BiTaK$_{2}$O$_{6}$ [Pm], in the unit cell of K$_{2}$TaNbO$_{6}$
functional: DFT (LDA)
D(E) averaged from about 0.2 eV below to about 0.2 eV above E$_{F}$: 0.100 states/eV per atom

ReMoS2Se2, sheet, +1% biaxial strain in its plane
functional: DFT-PBE
remark: doubtful
E$_{vac}$ − E$_{F}$: 4.06 eV

Ni$_{3}$IrGe$_{2}$Si$_{2}$ [Pm], (001)-plane biaxial strain: +2%
functional: DFT-PBEsol
cell volume per atom: 13.3 Å³ per atom

Pb$_{2}$LaRbO$_{6}$ [P4/mmm]
functional: MACE-MPA-0 (machine-learned potential)
Hill-averaged shear modulus G$_{H}$: 55.05 GPa
polycrystalline Young's modulus (Hill): 141.2 GPa
elastic stiffness constant C$_{11}$: 197.8 GPa
elastic stiffness constant C$_{12}$: 59.08 GPa
elastic stiffness constant C$_{13}$: 62.97 GPa
elastic stiffness constant C$_{33}$: 208.2 GPa

NbTaTi$_{2}$O$_{8}$ [Pm], (100)-plane biaxial strain: +1.6%
functional: DFT-PBEsol
lattice parameter a: 4.627 Å
lattice parameter b: 3.009 Å
length of lattice vector c: 9.629 Å
mass density: 6.162 g/cm^3
average nearest-neighbor distance: 1.970 Å
shortest center-to-vertex distance in the O coordination polyhedron: 1.933 Å

GeSi$_{5}$ [Cm], (001)-plane biaxial strain: +2.4%
functional: PBE0@PBE
theoretical VBM–CBM gap: 1.55 eV

W$_{2}$ZrHfP$_{4}$ [Pmm2], (010)-plane biaxial strain: -1.5%
functional: SCAN
theoretical VBM–CBM gap: 0.00 eV

BaCaGa2Bi2 [P2/m], +2.4% uniaxial strain along [100]
functional: DFT-PBEsol
longest Ba–neighbour distance in the first coordination sphere: 3.726 Å
average lateral strain: -0.454 %

Al$_{3}$Cu [P4/mmm]
functional: DFT-PBEsol
polycrystalline longitudinal elastic wave velocity v$_{l}$: 6.449 km/s
transverse wave speed c$_{T}$ in a polycrystalline solid: 3.605 km/s
elastic-constant Debye temperature T$_{D}$: 487.9 K

CdZnTe$_{2}$ [P-4m2], pressurized to 3 GPa
functional: bond-order (force field)
cell volume per atom: 28.8 Å³ per atom

Zn$_{4}$MgO$_{5}$ [P3m1], (0001)-plane biaxial strain: -0.5%
functional: DFT-PBEsol
E(ε) − E(0): 0.475 meV atom⁻¹
average in-plane stress (tensile positive): -1.058 GPa

NbRuSr$_{2}$O$_{6}$ [P4/mmm], (001)-plane biaxial strain: +2%
functional: MACE-MPA-0 (machine-learned potential)
E(ε) − E(0): 8.792 meV atom⁻¹
average in-plane stress (tensile positive): 5.141 GPa

Cd4SSeTe2 [P-42m]
functional: PET-OMat-S+D3(BJ) (machine-learned potential)
elastic stiffness constant C$_{44}$: 17.16 GPa
isotropic Poisson ratio (VRH): 0.375
polycrystalline longitudinal elastic wave velocity v$_{l}$: 3.388 km/s
transverse wave speed c$_{T}$ in a polycrystalline solid: 1.515 km/s
elastic-constant Debye temperature T$_{D}$: 162.6 K

K2NiF4-type MnSr$_{2}$O$_{4}$, (001)-plane biaxial strain: +0.8%
functional: DFT-PBE
directionally averaged hole effective mass (harmonic mean): 2.124 mₑ
largest atomic spin magnetic moment: 2.606 μ_B
E(ε) − E(0): 1.134 meV atom⁻¹
average in-plane stress (tensile positive): 1.920 GPa
experiment: unstrained MnSr2O4 (K2NiF4 type, I4/mmm): ordered moment 2.42 μB (for Mn, along c, neutron diffraction)

NaLiS2 [P3m1], -0.75% biaxial strain in the (0001) plane
functional: HSE06@PBE
theoretical VBM–CBM gap: 2.19 eV

Mg$_{3}$S$_{2}$Te [P3m1]
functional: DFT (LDA)
remark: doubtful
static dielectric constant κ: 7.4

AlAuCu$_{2}$ [Fm-3m], pressurized to 5 GPa
functional: DFT-r2SCAN
D(E) averaged from about 0.2 eV below to about 0.2 eV above E$_{F}$: 0.242 states/eV per atom
⟨v$_{F}$⟩: 13.17 10⁵ m/s

GeSi$_{3}$O$_{8}$ [P2/m], in the unit cell of SnSi$_{3}$O$_{8}$
functional: DFT-r2SCAN
B$_{0}$: 202 GPa

SnVS$_{4}$ [P2/m], in the unit cell of VSnSe$_{4}$
functional: PBE+D3(BJ)
D(E) averaged from about 0.4 eV below to about 0.4 eV above E$_{F}$: 0.603 states/eV per atom
largest atomic spin magnetic moment: 0.833 μ_B

CrVMoO7 [P-1]
functional: PBE+U
magnetization M: 0.30 μ_B/atom

Sb$_{4}$S$_{3}$Te$_{3}$, 2D form, biaxial in-plane strain ε = +0.5%
functional: PBE+D3(BJ)
electron band mass: 0.15 mₑ

ZrWSe$_{4}$ [Pmn2$_{1}$]
functional: rev-vdW-DF2
formation enthalpy: -0.77 eV per atom

Mo$_{2}$WNbSe$_{8}$ [P-6m2], +1.5% uniaxial deformation along [1-100]
functional: rev-vdW-DF2
D(E) averaged from about 0.4 eV below to about 0.4 eV above E$_{F}$: 0.244 states/eV per atom

ZnCd5Te6 [P31m], -1% biaxial strain in the (0001) plane
functional: HSEsol
theoretical E$_{g}$^dir: 1.428 eV

HZO [I4$_{1}$/a], (001)-plane biaxial strain: +3%
functional: PET-OMat-S (machine-learned potential)
cell volume per atom: 12.0 Å³ per atom

LiNbO3-type magnesium titanate
functional: rigid-ion Morse (force field)
lowest optical phonon frequency at Γ (imaginary shown as negative): 210.6 cm⁻¹

HfGeTi$_{2}$O$_{8}$ [Pmm2], (001)-plane biaxial strain: -2%
functional: r²SCAN+rVV10
E(ε) − E(0): 11.31 meV atom⁻¹
average in-plane stress (tensile positive): -8.189 GPa

bulk Janus 3R-MoSSe, +1% uniaxial deformation along [11-20]
functional: vdW-DF2
E(ε) − E(0): 1.080 meV atom⁻¹
uniaxial stress (+ tensile, − compressive): 1.317 GPa

ZnMg$_{2}$O$_{3}$ [I4/mmm], (001)-plane biaxial strain: +1.6%
functional: DFT-PBEsol
theoretical E$_{g}$^dir: 3.195 eV

Zn$_{6}$Cd$_{2}$S$_{6}$TeSe [Pm], (100)-plane biaxial strain: +1%
functional: PET-OMAD-S (machine-learned potential)
E(ε) − E(0): 1.628 meV atom⁻¹
average in-plane stress (tensile positive): 1.166 GPa

Hf$_{2}$BiKO$_{6}$ [Pmm2]
functional: MACE-MPA-0 (machine-learned potential)
cell volume per atom: 14.5 Å³ per atom

RuBiO$_{3}$ [R3c], (0001)-plane biaxial strain: +0.8%
functional: DFT-PBE
D(E) averaged from about 0.2 eV below to about 0.2 eV above E$_{F}$: 0.703 states/eV per atom
E(ε) − E(0): 1.431 meV atom⁻¹
average in-plane stress (tensile positive): 2.534 GPa